1. monoclinic Li₂PbGeS₃Se in Cm: r2SCAN meta-GGA unit cell dimension a 8.008 Å, b 9.244 Å, c-axis lattice parameter 6.136 Å, crystal density 4.465 g/cm³, ⟨dNN⟩ 2.376 Å, angle between the a and c axes of the conventional cell 129.9 degrees
2. InTiF5 in Imm2: r2SCAN meta-GGA unit cell dimension a 7.664 Å, b 8.943 Å, c-axis lattice parameter 3.909 Å, crystal density 3.194 g/cm³, ⟨dNN⟩ 1.969 Å